Relaxed structures from a DFT study of randomly placed Zn atoms on Rh sites in Rh (Fm-3m); 12.0 per 100 lattice sites

They can include metastable forms, forms that only their symmetry keeps from distorting, and reference structures, such as a clean host or a free molecule. Many lattices were held, and may come from another functional. Learned potentials proposed many of the starting structures, and made any amorphous part.

A periodic cell (183 Rh and 25 Zn atoms), relaxed in PBEsol with the lattice free:
208
Lattice="3.7726 -9.4434 9.435 3.7668 -7.5545 -11.3194 13.2008 5.6686 0.0039" pbc="T T T"
Rh 5.638 -7.54 -9.434
Zn 7.546 -5.661 -9.427
Rh 11.304 -5.68 -9.432
Rh 9.406 -3.767 -9.427
Rh 13.213 -3.766 -9.427
Rh 16.955 -3.772 -9.44
Rh 15.073 -1.889 -9.418
Zn 5.65 -9.441 -7.564
Rh 3.76 -7.55 -7.558
Rh 11.307 -7.537 -7.55
Rh 16.961 -5.676 -7.551
Rh 9.416 -9.435 -7.539
Rh 7.555 -7.555 -7.542
Rh 5.655 -5.68 -7.54
Rh 9.44 -5.665 -7.53
Rh 13.201 -5.674 -7.542
Rh 7.555 -3.777 -7.52
Zn 11.318 -3.787 -7.55
Rh 15.082 -3.775 -7.532
Rh 13.195 -1.892 -7.543
Rh 15.072 -0.003 -7.547
Zn 5.651 -11.335 -5.655
Rh 7.552 -9.469 -5.674
Rh 11.316 -9.433 -5.671
Zn 5.641 -7.556 -5.666
Rh 13.2 -7.549 -5.653
Rh 3.764 -5.658 -5.658
Rh 7.541 -5.668 -5.671
Rh 15.094 -5.674 -5.652
Zn 1.893 -3.781 -5.663
Rh 5.649 -3.772 -5.671
Rh 13.205 -3.786 -5.657
Rh 16.95 -3.772 -5.672
Rh 15.095 -1.869 -5.65
Rh 13.195 -0.008 -5.658
Rh 9.417 -11.339 -5.648
Rh 9.41 -7.571 -5.643
Rh 16.975 -7.55 -5.638
Rh 11.315 -5.686 -5.64
Rh 9.436 -3.765 -5.646
Rh 7.538 -1.878 -5.634
Rh 11.315 -1.88 -5.649
Rh 7.542 -11.328 -3.766
Rh 11.32 -11.329 -3.775
Rh 15.089 -11.313 -3.75
Rh 5.661 -9.447 -3.759
Rh 9.424 -9.446 -3.776
Rh 13.192 -9.446 -3.775
Rh 16.975 -9.441 -3.78
Rh 3.767 -7.565 -3.77
Rh 7.542 -7.565 -3.785
Rh 11.315 -7.555 -3.764
Rh 15.081 -7.556 -3.782
Rh 18.858 -7.558 -3.768
Zn 5.65 -5.661 -3.78
Rh 9.414 -5.669 -3.772
Rh 13.196 -5.664 -3.776
Rh 16.968 -5.656 -3.776
Rh 3.761 -3.775 -3.76
Rh 7.537 -3.774 -3.766
Rh 11.307 -3.774 -3.785
Rh 15.086 -3.773 -3.764
Rh 5.647 -1.884 -3.8
Rh 9.409 -1.886 -3.76
Rh 13.187 -1.888 -3.778
Rh 7.541 0.021 -3.767
Rh 11.324 0.006 -3.768
Rh 15.095 0.006 -3.771
Rh 13.22 1.91 -3.765
Rh 9.438 -13.219 -3.745
Rh 9.42 -15.106 -1.887
Rh 7.535 -13.213 -1.883
Rh 11.322 -13.235 -1.893
Zn 15.098 -13.211 -1.875
Rh 5.643 -11.334 -1.897
Rh 9.435 -11.323 -1.888
Rh 13.185 -11.324 -1.891
Rh 16.973 -11.313 -1.892
Zn 7.546 -9.446 -1.873
Rh 11.287 -9.438 -1.892
Rh 15.096 -9.419 -1.896
Zn 18.847 -9.435 -1.874
Rh 5.653 -7.556 -1.881
Rh 13.205 -7.566 -1.884
Rh 16.97 -7.558 -1.888
Rh 9.427 -7.546 -1.885
Rh 3.769 -5.666 -1.883
Rh 7.542 -5.691 -1.887
Rh 11.329 -5.674 -1.885
Zn 15.092 -5.675 -1.885
Rh 1.904 -3.798 -1.892
Zn 5.647 -3.775 -1.884
Zn 9.441 -3.79 -1.894
Rh 13.186 -3.781 -1.883
Rh 16.968 -3.761 -1.887
Rh 3.774 -1.879 -1.877
Zn 7.504 -1.885 -1.891
Rh 11.336 -1.889 -1.88
Rh 15.072 -1.892 -1.878
Rh 5.639 -0.007 -1.899
Zn 9.444 -0.004 -1.893
Rh 13.195 0.003 -1.884
Rh 11.314 1.892 -1.895
Rh 13.188 3.781 -1.876
Rh 7.553 -15.114 0.005
Zn 9.429 -13.213 0.022
Rh 7.539 -11.341 -0.004
Rh 11.334 -11.324 0.003
Zn 15.083 -11.316 -0.002
Rh 9.422 -9.459 0.02
Rh 5.641 -9.449 0.013
Rh 13.188 -9.439 0.015
Rh 16.98 -9.424 0.022
Zn 3.765 -7.553 0.007
Rh 7.535 -7.556 0.012
Rh 11.312 -7.555 0.005
Rh 15.068 -7.577 0.016
Rh 18.864 -7.535 0.01
Rh 5.669 -5.681 -0.008
Rh 9.434 -5.671 0.015
Rh 13.197 -5.675 0.003
Rh 16.962 -5.664 0.008
Rh 3.757 -3.792 0.014
Rh 7.547 -3.77 -0.003
Rh 11.334 -3.782 0.019
Rh 15.08 -3.772 0.013
Rh 1.886 -1.888 0.004
Rh 5.66 -1.885 0.01
Zn 9.442 -1.891 0.027
Rh 13.191 -1.89 0.003
Rh 3.78 -0.007 -0.003
Rh 7.541 0.01 -0.009
Rh 11.322 0.003 0.014
Rh 15.074 0 0.001
Rh 5.669 1.895 0.004
Rh 9.439 1.874 -0.009
Rh 13.2 1.887 0.006
Zn 11.307 3.782 0.01
Rh 7.534 -13.226 1.895
Rh 5.665 -11.318 1.889
Rh 9.423 -11.329 1.888
Rh 13.19 -11.329 1.904
Rh 7.553 -9.448 1.891
Rh 11.316 -9.44 1.893
Rh 15.091 -9.448 1.902
Rh 5.657 -7.559 1.886
Rh 9.43 -7.562 1.904
Rh 13.202 -7.56 1.898
Rh 16.974 -7.551 1.883
Rh 3.774 -5.663 1.882
Rh 7.541 -5.664 1.881
Rh 11.297 -5.677 1.9
Rh 15.088 -5.668 1.881
Rh 1.882 -3.778 1.891
Rh 5.67 -3.769 1.864
Rh 9.43 -3.765 1.89
Rh 13.19 -3.786 1.904
Rh 16.961 -3.775 1.895
Rh 3.771 -1.881 1.884
Rh 7.535 -1.876 1.881
Rh 11.328 -1.887 1.905
Rh 15.081 -1.882 1.898
Rh 5.645 0.009 1.885
Rh 9.436 0.016 1.888
Rh 13.204 0.013 1.887
Rh 11.313 1.893 1.885
Rh 15.091 -3.769 3.747
Rh 7.527 -11.334 3.777
Rh 5.652 -9.455 3.757
Rh 9.425 -9.435 3.776
Zn 13.206 -9.445 3.789
Rh 11.31 -7.564 3.783
Rh 3.777 -7.537 3.767
Rh 7.522 -7.542 3.768
Rh 15.094 -7.538 3.785
Rh 5.673 -5.668 3.772
Rh 9.432 -5.668 3.771
Rh 13.199 -5.661 3.768
Rh 16.963 -5.668 3.783
Rh 3.797 -3.79 3.755
Rh 7.548 -3.789 3.756
Rh 11.309 -3.771 3.767
Rh 9.427 -1.883 3.769
Rh 13.208 -1.882 3.785
Rh 11.317 -0.011 3.778
Rh 15.086 0.001 3.763
Rh 5.659 -11.322 5.674
Rh 7.522 -9.445 5.662
Rh 5.666 -7.552 5.661
Zn 9.403 -7.551 5.651
Rh 13.193 -7.537 5.67
Rh 3.787 -5.674 5.66
Zn 11.318 -5.652 5.675
Rh 15.084 -5.68 5.666
Rh 7.547 -5.648 5.672
Rh 9.431 -3.775 5.657
Zn 13.213 -3.77 5.655
Zn 16.964 -3.771 5.658
Rh 11.313 -1.892 5.655
Rh 15.094 -1.853 5.664
Rh 3.777 -7.557 7.548
Rh 11.304 -7.562 7.543
Rh 13.216 -5.663 7.55
Rh 5.646 -9.442 7.552
Rh 7.539 -7.558 7.559
Rh 9.43 -5.672 7.559
Rh 15.083 -3.766 7.556
Rh 3.774 -9.442 9.424

A periodic cell (183 Rh and 25 Zn atoms), relaxed in PBEsol with the lattice free:
208
Lattice="3.7736 -7.5524 -11.3233 -11.3198 3.7717 -7.5454 7.5469 11.322 -3.7701" pbc="T T T"
Rh -1.894 3.775 -20.754
Rh 0.015 5.639 -20.753
Rh -5.658 -1.882 -18.873
Rh -3.778 -0.013 -18.862
Rh -1.905 1.866 -18.887
Rh -3.774 3.777 -18.876
Rh -0.015 3.789 -18.868
Rh -1.886 5.652 -18.862
Rh 1.891 5.657 -18.877
Rh 0.007 7.547 -18.869
Rh -5.662 -3.774 -16.957
Rh -7.551 -1.889 -16.981
Rh -3.778 -1.887 -16.996
Rh -5.665 -0.006 -16.976
Rh -1.886 -0.008 -16.986
Rh -3.753 1.873 -16.963
Zn -0.021 1.882 -17
Rh 3.775 1.892 -16.984
Rh -1.895 3.776 -16.986
Rh 1.874 3.756 -16.957
Rh 5.661 3.79 -16.98
Rh 0.013 5.647 -16.974
Rh -3.792 5.672 -16.979
Zn 3.777 5.657 -16.99
Rh -1.878 7.548 -16.999
Rh 1.899 7.534 -16.97
Rh 0 9.437 -16.971
Rh -3.76 -3.772 -15.104
Rh -0.007 -3.771 -15.094
Rh -5.658 -1.884 -15.094
Rh -1.884 -1.874 -15.113
Rh 1.894 -1.888 -15.091
Rh -7.552 -0.004 -15.101
Rh -3.77 -0.015 -15.093
Rh 0.035 0 -15.091
Rh 3.78 -0.006 -15.095
Rh -5.652 1.877 -15.085
Rh -1.9 1.882 -15.101
Zn 1.901 1.885 -15.067
Rh 5.663 1.882 -15.106
Rh -3.772 3.774 -15.096
Zn -0.023 3.782 -15.078
Rh 3.766 3.771 -15.089
Rh 7.55 3.764 -15.099
Rh -5.654 5.66 -15.081
Rh -1.895 5.674 -15.097
Rh 1.888 5.651 -15.085
Rh 5.649 5.655 -15.08
Rh 0.006 7.527 -15.093
Rh -3.762 7.561 -15.087
Rh 3.774 7.551 -15.079
Rh -1.887 9.424 -15.102
Rh 1.889 9.43 -15.101
Rh -0.016 -5.663 -13.207
Rh -1.893 -3.775 -13.222
Rh 1.868 -3.795 -13.217
Rh -3.76 -1.898 -13.211
Zn -0.005 -1.899 -13.21
Zn 3.783 -1.9 -13.205
Rh -9.413 -0.002 -13.209
Rh -5.661 -0.01 -13.211
Rh -1.882 -0.007 -13.203
Rh 1.904 -0.012 -13.211
Rh 5.669 -0.002 -13.197
Rh -7.54 1.879 -13.208
Rh -3.765 1.883 -13.206
Rh -0.005 1.883 -13.194
Rh 3.807 1.872 -13.218
Rh 7.532 1.9 -13.202
Rh -5.653 3.77 -13.197
Rh -1.899 3.769 -13.197
Rh 1.895 3.784 -13.203
Rh 5.66 3.756 -13.213
Zn 9.439 3.762 -13.213
Rh 3.765 5.649 -13.207
Rh -3.774 5.673 -13.226
Rh -0.012 5.663 -13.185
Rh 7.546 5.66 -13.208
Rh 5.652 7.549 -13.204
Rh -5.66 7.563 -13.203
Rh -1.875 7.562 -13.2
Zn 1.89 7.555 -13.192
Rh -3.775 9.43 -13.205
Rh -0.001 9.437 -13.21
Rh 3.773 9.432 -13.198
Rh -1.886 11.321 -13.202
Rh 1.881 -5.649 -11.325
Rh -0.016 -3.783 -11.303
Rh 3.771 -3.785 -11.328
Rh -1.897 -1.899 -11.322
Rh 1.9 -1.889 -11.311
Rh 5.674 -1.898 -11.311
Rh -7.555 -0.011 -11.311
Rh -3.767 -0.005 -11.334
Rh 0.011 -0.007 -11.334
Rh 3.78 0.001 -11.325
Rh -9.421 1.891 -11.327
Rh -5.652 1.869 -11.324
Rh -1.881 1.886 -11.334
Zn 1.899 1.889 -11.328
Rh 5.663 1.894 -11.305
Rh -7.541 3.768 -11.326
Rh -3.769 3.775 -11.316
Rh -0.005 3.764 -11.337
Rh 3.769 3.77 -11.327
Rh 7.554 3.785 -11.32
Rh 1.884 5.646 -11.329
Zn 5.651 5.65 -11.315
Rh -5.672 5.653 -11.335
Rh -1.881 5.654 -11.331
Rh 9.416 5.668 -11.316
Rh -3.766 7.534 -11.311
Rh -0.008 7.552 -11.317
Rh 3.794 7.552 -11.298
Zn 7.557 7.563 -11.319
Rh -5.661 9.444 -11.312
Rh -1.892 9.438 -11.319
Rh 1.888 9.457 -11.318
Rh -3.784 11.323 -11.322
Rh 0.011 11.313 -11.319
Rh -1.886 13.186 -11.319
Rh 0.002 -1.862 -9.456
Rh 1.888 -3.768 -9.446
Rh 3.772 -1.888 -9.44
Rh -5.661 -0.013 -9.441
Rh -1.895 -0.025 -9.441
Rh 1.89 -0.004 -9.446
Rh 5.676 -0.004 -9.439
Rh -7.539 1.889 -9.435
Zn -3.759 1.881 -9.432
Zn -0.021 1.869 -9.432
Rh 3.767 1.874 -9.429
Rh -9.436 3.766 -9.442
Rh -5.653 3.774 -9.437
Rh -1.906 3.773 -9.415
Rh 1.884 3.773 -9.441
Rh 5.649 3.772 -9.429
Rh -7.549 5.648 -9.43
Zn -0.015 5.645 -9.436
Rh 3.755 5.65 -9.433
Rh -3.765 5.657 -9.439
Rh 7.548 5.654 -9.435
Rh -5.657 7.538 -9.439
Zn 1.88 7.542 -9.423
Rh 5.644 7.534 -9.422
Rh -1.883 7.563 -9.42
Rh -3.772 9.445 -9.416
Rh -0.005 9.431 -9.43
Rh 3.764 9.446 -9.424
Rh -1.882 11.321 -9.436
Rh 1.884 11.314 -9.424
Rh 0.008 13.219 -9.431
Rh -3.765 -0.018 -7.552
Rh -5.665 1.871 -7.55
Rh -3.772 3.784 -7.552
Rh 3.759 3.756 -7.558
Rh -5.649 5.671 -7.55
Rh 5.658 5.651 -7.554
Rh -3.763 7.544 -7.558
Zn 7.559 7.548 -7.554
Rh 3.775 7.556 -7.55
Zn 5.652 9.441 -7.551
Rh -1.89 -1.882 -7.53
Rh 1.9 -1.882 -7.541
Rh 0.003 -0.001 -7.526
Zn 3.778 -0.006 -7.543
Rh -1.883 1.889 -7.529
Rh 1.901 1.883 -7.546
Zn -11.305 3.764 -7.545
Zn -7.553 3.772 -7.546
Zn 0.012 3.759 -7.542
Rh -1.884 5.648 -7.541
Rh 1.889 5.643 -7.53
Rh 0.007 7.535 -7.537
Rh -1.898 9.432 -7.536
Rh 1.89 9.448 -7.539
Rh -0.014 11.305 -7.532
Rh 3.774 11.331 -7.543
Rh 0.002 -1.883 -5.666
Rh -1.887 -0.006 -5.656
Rh 1.886 -0.009 -5.659
Zn -3.77 1.893 -5.658
Rh -0.012 1.879 -5.665
Rh 3.77 1.896 -5.653
Rh -5.662 3.777 -5.665
Rh 0.007 5.648 -5.659
Rh 3.773 5.639 -5.65
Rh -3.788 5.657 -5.662
Zn -1.873 7.537 -5.673
Rh 1.898 7.535 -5.679
Zn 5.633 7.549 -5.652
Rh 3.756 9.445 -5.65
Rh 7.542 9.427 -5.663
Rh -1.881 3.792 -5.65
Rh 1.891 3.763 -5.642
Rh 5.659 11.313 -5.645
Rh -0.002 -0.015 -3.767
Rh -5.665 1.881 -3.789
Rh -1.883 1.881 -3.768
Zn 1.876 1.875 -3.776
Rh 0 3.767 -3.772
Rh 3.778 3.775 -3.761
Rh 1.906 5.658 -3.77
Rh 3.762 7.555 -3.77
Rh 5.67 9.437 -3.767
Rh -0.001 1.883 -1.878
Rh 1.89 3.76 -1.883
Rh 3.77 5.652 -1.892

A periodic cell (183 Rh and 25 Zn atoms), relaxed in PBEsol with the lattice free:
208
Lattice="0.0087 7.5501 11.3182 -0.0017 -11.3255 7.5455 15.0977 0.0069 0.0071" pbc="T T T"
Rh 3.783 0.007 0.01
Rh 3.785 -1.882 1.882
Zn 7.551 -1.879 1.892
Zn 11.329 -1.872 1.892
Rh 15.088 -1.867 1.89
Rh 1.867 0.01 1.88
Rh 5.688 0.029 1.89
Rh 9.443 0.023 1.889
Rh 13.205 0.029 1.893
Zn 0.019 -3.765 3.752
Rh 3.762 -3.793 3.767
Rh 7.546 -3.781 3.797
Rh 11.327 -3.774 3.774
Rh 1.909 -1.882 3.768
Rh 5.65 -1.884 3.782
Rh 9.435 -1.895 3.795
Rh 13.208 -1.885 3.774
Rh 3.785 -0.002 3.771
Rh 7.55 0.002 3.77
Rh 11.334 0.006 3.782
Rh 15.095 0.003 3.773
Rh 1.9 1.901 3.794
Rh 5.654 1.877 3.78
Rh 9.448 1.886 3.786
Rh 13.213 1.892 3.783
Rh 1.888 -3.777 5.642
Rh 5.645 -3.775 5.647
Rh 9.444 -3.771 5.638
Rh 13.228 -3.766 5.634
Rh 11.338 -1.886 5.648
Rh 3.782 1.892 5.64
Rh 1.889 -7.568 5.68
Rh 13.211 -7.551 5.671
Rh 5.652 -7.542 5.674
Rh 9.44 -7.534 5.674
Zn 0.01 -5.665 5.691
Rh 3.758 -5.66 5.667
Rh 7.534 -5.666 5.679
Rh 11.338 -5.666 5.684
Zn 0.001 -1.886 5.659
Rh 3.764 -1.876 5.677
Rh 7.563 -1.886 5.651
Rh 1.884 0.004 5.662
Rh 5.664 -0.001 5.666
Rh 9.442 0.001 5.656
Rh 13.219 0.012 5.664
Rh 7.557 1.881 5.661
Rh 11.327 1.895 5.667
Rh 15.084 1.879 5.659
Rh 9.453 3.771 5.663
Rh 13.228 3.782 5.674
Rh 5.655 -9.438 7.543
Rh 9.437 -9.426 7.539
Zn 0.008 -7.554 7.55
Rh 3.751 -7.556 7.519
Rh 7.554 -7.534 7.54
Rh 11.338 -7.54 7.543
Rh 5.647 -5.663 7.548
Rh 13.208 -5.653 7.542
Rh 9.451 -5.645 7.55
Rh 3.799 -3.776 7.536
Zn 7.551 -3.765 7.53
Rh 1.894 -1.879 7.522
Rh 5.665 -1.871 7.524
Rh 13.205 -1.883 7.546
Rh 3.779 0.017 7.544
Zn 11.319 0.005 7.548
Zn 1.887 1.892 7.534
Rh 5.664 1.887 7.548
Rh 0.014 3.781 7.547
Rh 7.53 3.767 7.535
Rh 11.334 3.775 7.536
Rh 15.094 -11.307 7.553
Rh 1.889 -9.446 7.552
Rh 13.205 -9.425 7.558
Rh 1.908 -5.625 7.563
Rh 0.001 -3.782 7.558
Rh 11.322 -3.752 7.551
Rh 9.437 -1.872 7.563
Rh 7.549 0.005 7.558
Rh 15.096 -0.003 7.555
Rh 9.439 1.893 7.552
Rh 13.225 1.891 7.553
Zn 3.79 3.784 7.551
Rh 3.773 -9.461 9.43
Rh 0.006 -9.445 9.425
Rh 7.556 -9.444 9.446
Rh 11.33 -9.418 9.447
Zn 1.9 -7.556 9.436
Zn 5.655 -7.562 9.43
Rh 9.415 -7.573 9.442
Zn 7.553 -5.656 9.438
Zn 11.332 -5.667 9.432
Rh 15.093 -5.649 9.424
Rh 1.895 -3.784 9.437
Rh 5.663 -3.783 9.428
Rh 9.45 -3.762 9.437
Rh 13.213 -3.76 9.439
Rh 0.017 -1.883 9.419
Zn 3.777 -1.894 9.42
Rh 7.543 -1.905 9.431
Rh 11.327 -1.89 9.436
Rh 1.891 -0.024 9.43
Rh 5.67 -0.003 9.435
Rh 9.429 0.002 9.444
Rh 13.198 -0.011 9.435
Zn 0.007 1.881 9.428
Rh 3.768 1.878 9.442
Rh 7.551 1.902 9.445
Rh 11.338 1.892 9.441
Rh 1.894 3.789 9.44
Rh 5.664 3.777 9.447
Rh 9.439 3.779 9.444
Rh 13.207 3.785 9.445
Rh 0.006 5.649 9.437
Rh 3.795 5.668 9.441
Rh 7.551 5.662 9.447
Rh 11.331 5.661 9.439
Rh 13.231 -7.554 9.451
Rh 3.793 -5.636 9.452
Rh 3.792 -7.546 11.341
Rh 7.562 -7.546 11.342
Rh 11.323 -7.538 11.321
Rh 15.072 -7.538 11.322
Zn 1.881 -5.656 11.333
Rh 5.653 -5.677 11.326
Rh 9.439 -5.652 11.335
Rh 13.227 -5.652 11.327
Rh 3.786 -3.768 11.339
Rh 7.557 -3.774 11.319
Rh 11.326 -3.774 11.329
Rh 15.099 -3.763 11.338
Rh 1.886 -1.879 11.319
Rh 5.675 -1.89 11.316
Zn 9.441 -1.874 11.329
Zn 13.216 -1.882 11.325
Rh 3.781 0.003 11.318
Rh 7.537 0.001 11.324
Rh 11.326 0.021 11.315
Rh 15.098 0.001 11.318
Rh 1.889 1.883 11.305
Rh 5.653 1.895 11.331
Rh 9.438 1.877 11.313
Rh 13.215 1.882 11.331
Rh 3.784 3.772 11.299
Rh 7.562 3.775 11.315
Rh 11.328 3.783 11.327
Rh 15.084 3.787 11.346
Rh 1.899 5.658 11.329
Rh 5.66 5.679 11.334
Rh 9.449 5.668 11.31
Rh 13.218 5.675 11.328
Rh 1.898 -7.549 13.191
Rh 5.661 -7.55 13.197
Rh 0.007 -5.657 13.216
Rh 3.785 -5.651 13.217
Rh 7.546 -5.652 13.199
Rh 11.327 -5.647 13.198
Rh 1.896 -3.753 13.212
Rh 5.672 -3.77 13.208
Rh 9.445 -3.771 13.208
Rh 13.199 -3.764 13.201
Rh 3.794 -1.887 13.196
Rh 7.557 -1.877 13.209
Rh 11.321 -1.883 13.221
Rh 15.084 -1.874 13.21
Zn 1.889 -0.008 13.201
Rh 5.665 0.004 13.205
Rh 9.447 0.021 13.222
Rh 13.213 -0.005 13.199
Rh 0.01 1.886 13.192
Rh 3.777 1.898 13.202
Rh 7.533 1.89 13.199
Rh 11.32 1.902 13.202
Rh 1.906 3.776 13.2
Rh 5.679 3.779 13.208
Zn 9.432 3.772 13.207
Rh 13.213 3.764 13.211
Rh 1.881 -5.681 15.09
Rh 9.426 -5.664 15.091
Rh 13.209 -5.659 15.096
Rh 5.696 -5.65 15.1
Rh 3.777 -3.769 15.087
Rh 7.572 -3.759 15.103
Zn 11.334 -3.771 15.103
Rh 15.086 -3.766 15.083
Rh 1.896 -1.888 15.095
Rh 5.675 -1.895 15.088
Rh 9.423 -1.89 15.091
Rh 13.237 -1.866 15.091
Rh 0.023 0.014 15.112
Zn 3.773 0.007 15.102
Rh 7.536 -0.003 15.106
Rh 11.306 -0.021 15.097
Rh 1.88 1.884 15.078
Rh 5.685 1.887 15.092
Rh 9.45 1.875 15.096
Zn 13.197 1.863 15.087
Zn 1.888 -3.774 16.975
Rh 5.653 -3.778 16.976
Rh 9.453 -3.778 16.987
Rh 13.231 -3.769 16.999
Rh 3.788 -1.896 16.981
Rh 7.558 -1.884 16.983
Rh 11.334 -1.885 16.983
Rh 15.091 -1.881 16.978
Rh 7.561 -3.761 18.857
Rh 11.33 -3.762 18.857
